Calculated properties

1. TaVCSe2 [P3m1], under biaxial strain of +1.5% in the (11-20) plane, other dimensions fixed: HSE06+D3(BJ) calculated bandgap 0.00 eV
2. TiPd2Zn3 [P4mm]: PBEsol formation enthalpy -0.42 eV/atom
3. AgIr2ScB2 [Cmmm]: PBEsol elastic-constant Debye temperature TD 390.8 K
4. W2VNb [Cmmm]: r2SCAN volume per atom 15.7 Å3/atom
5. SnPtS4 [P2/m]: LAK (remark: doubtful: it includes the strain energy of another functional's geometry) formation enthalpy -0.26 eV/atom
6. AuCoS2 [R-3m]: PET-OMat-S+D3(BJ) (machine-learned potential) formation enthalpy -0.46 eV/atom
7. CdGa2O4 [P-42m]: B3LYP lowest zone-center optical phonon frequency (negative if imaginary) 93.12 1/cm
8. GaInO3 [Cmc21], uniaxial ε_[100] = +1.5%, ε⊥ = 0: rVV10 E_strain 2.079 meV/atom, longitudinal stress in uniaxial tension (+) or compression (−) 3.390 GPa
9. ZrHfCN [Pmm2]: r2SCAN lattice parameter a 3.230 Å, unit-cell edge length b 5.461 Å, c 5.575 Å, theoretical density 9.988 g/cm³, mean distance to the closest neighbouring atom 2.296 Å
10. Be2Pb2SSe3 [P3m1]: r2SCAN formation enthalpy -0.61 eV/atom
11. Cd2Ca2Sr2As2SbP [Cm]: SevenNet-0+D3(BJ) (machine-learned potential) polycrystalline transverse sound velocity 2.004 km/s, elastic-constant Debye temperature TD 224.1 K
12. Al2GaZr [I4/mmm]: PET-OMat-S (machine-learned potential) formation enthalpy -0.49 eV/atom